Computed values

| Compound | Space group | System | Theory | Remark | Result |
|---|---|---|---|---|---|
| Ta4ZrNbW2Co4 | Amm2 | +1.5% biaxial strain in the (001) plane | r2SCAN | - | lattice constant a 5.034 angstrom; b 8.806 angstrom; c-axis lattice parameter 8.364 angstrom; ρ_calc 13.54 g/cm^3; ⟨dNN⟩ 2.564 angstrom; shortest Nb–X distance (X in the first shell) 2.632 angstrom |
| RbNbCl6 (rubidium niobium chloride) | R-3 | pressure: 8 GPa | HSE06 | - | theoretical bandgap energy 3.0 eV |
| pyrite-type MgSe2 | Pa-3 | - | SCAN | - | theoretical direct gap Eg,dir 2.246 eV |
| Ti2TaMoSi4 | Pmm2 | - | LDA | - | DOS within ~0.2 eV of EF 0.522 states/eV per atom |
| Ca2AuO2Br | R-3m | - | PBEsol | - | electron effective mass m* 0.54 m0 |
| Ti-Nb-W-Al compound TiNb5W2Al4 | I4mm | under +3.6% shear between [110] and [001] | MACE-MPA-0 (machine-learned potential) | doubtful: the cells may differ in a second way, such as a distortion that only some of them made, so their differences needn't come from the stated change; without LO-TO splitting | highest optical phonon frequency at Γ 314 cm^-1 |
| Hf-V-Ni compound Hf2V3Ni | R-3m | - | HSE06 | without LO-TO splitting | highest optical phonon frequency at Γ 297 cm^-1 |
| Au2Al2SeS3 | Cm | - | HSE06 | - | softest optical mode frequency at q = 0 (negative if unstable) 54.73 cm^-1 |
| CdAu2F8 (cadmium gold fluoride) | C2/m | lattice fixed to that of MgAu2F8 | rVV10 | - | theoretical direct gap Eg,dir 1.633 eV |
| MgCd2ZnO4 (magnesium cadmium zinc oxide) | Imma | - | r2SCAN+rVV10 | - | volume per atom 11 A^3/atom |
| Be2CdHgSe4 (beryllium cadmium mercury selenide) | I-4 | - | r2SCAN | - | softest optical mode frequency at q = 0 (negative if unstable) 47.32 cm^-1 |
| SnSi7 (tin silicide) | P3m1 | biaxially strained by +2.4% in the (0001) plane | PET-MAD-S 1.6 (machine-learned potential) | - | volume per atom 23 A^3/atom |
| Rb2AsF5 | I4mm | lattice fixed to that of Cs2AsF5 | HSE06 | - | softest optical mode frequency at q = 0 (negative if unstable) -29.37 cm^-1 |
| ZnPbP2 (zinc lead phosphide) | I-42d | biaxially strained by +1% in the (001) plane | r2SCAN | - | softest optical mode frequency at q = 0 (negative if unstable) 63.80 cm^-1 |
| V-Cu-Pd compound VCu2Pd | I4/mmm | - | r2SCAN+SOC | - | volume per atom 13 A^3/atom |
| Mg2CdSnS4 (magnesium cadmium tin sulfide) | R3m | - | r2SCAN | - | theoretical direct gap Eg,dir 1.993 eV |
| GaBP2 | P3m1 | - | TASK | - | theoretical bandgap energy 1.0 eV |
| InGa7P8 | R3m | - | PBEsol | - | volume per atom 21 A^3/atom |
| Na2AgTlBr5Cl | P1 | - | PBEsol | - | polycrystalline shear wave velocity 1.193 km s⁻¹; Debye temperature (elastic) 131.8 K |
| TiP2O6F2 | P-3m1 | - | r2SCAN+D3(BJ) | without LO-TO splitting | highest optical phonon frequency at Γ 1174 cm^-1 |
| Na4H2O2BrCl | Pm | - | r2SCAN+D3(BJ) | - | electron effective mass m* 0.40 m0 |
| BaFe2C2 (barium iron carbide) | I4/mmm | under biaxial strain of +3% in the (001) plane, other dimensions fixed | LDA | - | DOS within ~0.2 eV of EF 0.515 states/eV per atom; mean in-plane stress σ∥ (positive = tensile) 11.60 GPa |
| ZrRu2Zn | P4/mmm | - | r2SCAN+SOC | - | formation enthalpy -0.3 eV per atom |
| In3AlSb3As | Cm | -1.5% axial strain in the [100] direction | B3PW91 | - | theoretical bandgap energy 0.9 eV |
| Cd3ZnS3Te | Pm | biaxially strained by -0.5% in the (010) plane | Stillinger-Weber (force field) | without LO-TO splitting | highest optical phonon frequency at Γ 430 cm^-1 |
| TiTaCo2Si2 (titanium tantalum cobalt silicide) | Amm2 | biaxially strained by -1.2% in the (010) plane | PET-OMat-S (machine-learned potential) | without LO-TO splitting | highest optical phonon frequency at Γ 410 cm^-1 |
| Heusler ZrNi2Ga | - | - | rev-vdW-DF2 | - | formation enthalpy -0.6 eV per atom |
| GeSi3 | Pmmn | - | AM05 | - | theoretical bandgap energy 0.5 eV |
| Sc-Ru-In compound Sc2RuIn | P4/mmm | pressure: 6 GPa | PBEsol | - | softest optical mode frequency at q = 0 (negative if unstable) 121.1 cm^-1 |
| MgCd2Zn3Se6 | P3m1 | on the lattice of MgCd2Zn3S6 | HSE06 | - | theoretical direct gap Eg,dir 2.171 eV |
| YClBr2 | C2/m | - | HSE06+D3 | without LO-TO splitting | highest optical phonon frequency at Γ 260 cm^-1 |
| Mg-Mn-Ru-Al compound Mg2MnRuAl2 | Cmmm | - | HSE06 | doubtful | highest phonon frequency at q = 0 for the cell used in the calculation 384.3 cm^-1; mixing energy relative to MgRuAl and MgMnAl in the Pmmm structure -24.11 meV per atom |